Calculated properties

GdIn3 (Pm-3m); revPBE; average volume per atom: 26.3 Å³ per atom
Ti2Ga (#194); rVV10; net magnetization: 0.00 μB/atom